Simulation summary

PBEsol run on Fe4CoNi3 (No. 65) finished: VRH shear modulus G = 90.05 GPa, aggregate Young's modulus Y (VRH) = 234.7 GPa, maximum site-projected spin moment = 2.511 μB, Poisson's ratio from the Hill-averaged bulk and shear moduli = 0.303